compound; symmetry; case; theory; remark; result
cubic Rh; Fm-3m; vacancy-mediated jump of one Ga solute atom into an adjacent vacant Rh site, d = 2.69 Å, Δ(x, y, z) = (0, 0.5, 0.5) in fractional coordinates; DFT-PBEsol; not checked against measurements; migration energy E_m 0.59 eV
Si–Cl bond cleavage in SiCl3-Cl by HF2⁻ in aqueous solution; -; 3 additional explicit water molecules, 1 M etchant, associative mechanism; B3LYP-D4/C-PCM; this method missed its lab check; Gibbs free energy increase at 25 °C between the two points that define the ωB97M-V barrier 55.7 kJ/mol
chlorinated α-Al2O3(0001) (terminal Cl: 5.1 nm⁻², bridging OH: 5.1 nm⁻²); -; etch step *AlCl + *OH + HF(g) + HF(g) → *AlCl-F + HF(g) + H2O(g) (HF turning OH into H2O, with a second HF as the proton's relay), simulation cell of 1.37 nm²; RPBE//r2SCAN+rVV10; "not checked against measurements; the product is barely a minimum"; final-state energy relative to the separated reactants (products still adsorbed) 1.24 eV
P adatom overlayer on Mo(110); -; in-plane cell area 1.12 nm²; rev-vdW-DF2; -; "work function Φ at 14.3 nm⁻² 5.19 eV; mean Bader partial charge summed over each adsorbate, at 14.3 adsorbates per square nanometer -0.33 e; work function Φ at 15.2 nm⁻² 4.95 eV; mean Bader partial charge summed over each adsorbate, at 15.2 adsorbates per square nanometer -0.30 e"
clean Ru(0001); -; "reaction Ru(tmm)(CO)3 → Ru(tmm)(CO)2* + CO* (Ru(tmm)(CO)3 = tricarbonyl(trimethylenemethane)ruthenium) at a full inhibitor layer of methanethiol (bound by MeSH → CH3S* + ½ H2; 6.3 per nm²), 10 Pa gas pressure, 1.57 nm² cell"; transition-state theory on optB88-vdW//r2SCAN+rVV10; "not checked against measurements; a spectator ligand has slipped on or left its metal; from a constrained structure, not a true saddle; the inhibitors move aside, over an unknown barrier; the product can fall back, so it assumes a further step that takes 1 s; the top may be a constrained point on the way into the layer; with estimated vibrations"; "log10 of the net turnover frequency in s⁻¹ at 150 °C, neglecting competing reactions -20.3; log10 of the net turnover frequency in s⁻¹ at 250 °C, neglecting competing reactions -18.7; log10 of the net turnover frequency in s⁻¹ at 350 °C, neglecting competing reactions -17.9"
4H-SiC; P63mc; interstitial Mn, with the pure elements as reservoirs; rev-vdW-DF2 with HSE06 band edges; "a lower state may be missing; not checked against measurements"; "formation energy (E_F = E_g/2) 4.73 eV; equilibrium charge state for a mid-gap Fermi level 1 e"
(001)-cut slab of alpha-PbO2-type SnO2 (Pbcn) with 6 cationic layers and vacuum on both sides; -; Miller indices referred to a 4.7 × 5.7 × 5.2 Å cell, clean surface; one-shot HSE06 on r2SCAN+rVV10 orbitals and geometries; "not checked against measurements; a one-shot gap may be too wide; the k-mesh can miss a band edge"; electron affinity from the bulk CBM, averaged over both surfaces 6.08 eV
cubic W; Im-3m; W_i at the pure edge dislocation, b = (1/2)⟨111⟩,, slip vector 1/2⟨111⟩ on (110), line sense along ⟨112⟩, one defect per 7.7 Å of dislocation length; DFT-PBEsol; "the same calculation in r2SCAN missed its lab check; may not be converged with the cell's size"; binding energy to the dislocation (positive = attractive) 9.11 eV
clean MgO(100) surface; -; etch step SF4(g) → F (on 1 Mg) + SF3 (on 2 Mg and 1 O) (SF4 breaking its S-F bond), simulation cell of 1.41 nm²; r2SCAN+rVV10; the path starts from an adduct; ΔZPE for reactant adsorption 0.01 eV
orthorhombic N2OSi2; Cmc2_1; H at an interstitial site (H_{i}), charge 0, spin 1/2, about Cs symmetry, nucleus: O with 2 Si at 1.62 Å, 2.34 Å from the atom with the most spin; DFT-HSE06; this charge is never the stable one; "¹⁷O A-tensor eigenvalue of smallest magnitude -17.1 MHz; ¹⁷O principal hyperfine coupling constant (middle by magnitude) -17.1 MHz; ¹⁷O principal hyperfine coupling constant (largest in magnitude) -33.0 MHz; core spin-polarisation contribution to A_iso(¹⁷O) 3.75 MHz"
tetragonal BaP2Pd2; P4/mmm; geometry optimized at the r²SCAN level; HSE06 + Boltzmann transport with a constant mean free path; "the same calculation in r2SCAN missed its lab check; so anisotropic that a polycrystal's value can lie far from the mean"; "apparent carrier concentration from the magnitude of the mean Hall coefficient at 295 K 3.98 ×10²² cm⁻³; Hall-effect mobility at 295 K per nm of carrier mean free path 0.708 cm²/(V s)"
alpha-quartz O2Si; P3_221; S incorporated on the O sublattice (SO), charge +1, spin 1/2, about C1 symmetry, nucleus: O with 2 Si at 1.59 to 1.63 Å, 2.87 Å from the atom with the most spin; DFT-HSE06; -; "isotropic hyperfine interaction with the oxygen-17 nucleus -6.36 MHz; b(¹⁷O) in A∥ = a + 2b -5.09 MHz; ¹⁷O nuclear quadrupole coupling e²Qq/h -5.02 MHz; quadrupole asymmetry parameter 0.13; net spin within the atom's Voronoi cell 0.028 electrons; s-orbital spin population in the atom's PAW sphere 0.001 electrons"